Calculated properties

crystal; space group; case; theory; remark; minimum optical phonon frequency ω_min at the Γ point (imaginary modes negative) [cm-1]
vanadium tantalum silicide V2Ta3Si4; P2_1/c, #14; -; PET-OMat-S (machine-learned potential); -; 92.31
gold indium antimonide Au6In2Sb; C2/m, #12; -; PBEsol; -; 13.17
Ni9AuSn2 intermetallic; P4/mmm, #123; -; PBEsol; -; 80.82
C1 K2 P2; I4/mmm, #139; -; SevenNet-0 (machine-learned potential); -; 60.29
TaW7 intermetallic; Cmmm, #65; -; GFN1-xTB (tight binding); -; 110.3
CrAu3 intermetallic; Pm-3m, #221; -; r2SCAN; -; 80.21
ordered SnSe1.25S0.75; Pm, #6; -; vdW-DF2; -; 19.13
lithium scandium manganese selenide Li2ScMnSe4; P2/m, #10; -; PET-OMat-S (machine-learned potential); -; 14.92
mercury cadmium telluride Hg2CdTe3; P-3m1, #164; -; PET-OMat-S (machine-learned potential); -; -50.02
ordered RaSrSi0.5Ge0.5; P-4m2, #115; -; PBEsol; -; 28.90
SrMg2Cu2; I4/mmm; -; r2SCAN; -; 106.9
ordered Sr5N2Se0.5S1.5; P1, #1; -; PET-OMAD-S (machine-learned potential); -; 48.76
zinc nitride Zn3N2; R-3c, #167; -; PET-MAD-S 1.6 (machine-learned potential); -; 96.72
C8H6Se2; P2_1/c, #14; -; rVV10; -; 31.86
Al1 B2 In2 N5; R3m, #160; -; PET-OMat-S (machine-learned potential); -; 26.40
Rb3Na3Cd6AsP5; P31m; -; PET-OMat-S (machine-learned potential); -; 37.71
FeCo2Zn; Fm-3m; -; PBEsol; -; 219.8
Au8Zn2In intermetallic; C2/m, #12; -; MACE-MPA-0 (machine-learned potential); -; 32.14
Au3Ni4In2 intermetallic; C2/m, #12; -; PBEsol; -; 54.15
copper mercury thallium telluride CuHgTlTe3; Cm, #8; -; PBEsol; -; 26.56
MnOs6Ga intermetallic; P-6m2, #187; -; LDA; -; 59.04
Ge1 Sc2 Te4; I-4, #82; -; PET-MAD-S 1.6 (machine-learned potential); -; 44.08
Sc2Pd3Au4 intermetallic; C2/m, #12; -; PET-MAD-S 1.6 (machine-learned potential); -; 61.52
AuCd4 intermetallic; I4/mmm, #139; -; PBEsol; -; 29.22
Mg3RuAu2 intermetallic; P4/mmm, #123; -; PET-OMat-S (machine-learned potential); -; 65.93
sodium aluminum selenide NaAlSe2; P-3m1, #164; -; PBEsol; -; 122.1
F2 Xe1; I4/mmm, #139; at p = 4 GPa; rVV10; -; 171.3
ordered CoRuGe0.5Si0.5; P4mm, #99; -; r2SCAN; doubtful; -228.3
K2Ag2TiSe4; C222; -; SevenNet-l3i5+D3(BJ) (machine-learned potential); -; 16.44
C2H6Br5SeTa; Cmc21; -; PET-OMat-S+D3(BJ) (machine-learned potential); -; 18.62
MoNi5 intermetallic; Cmmm, #65; -; EAM (force field); -; 164.7
C10H10Fe; P2_1/c, #14; at p = 3 GPa; HSE06+D3(BJ); -; 63.75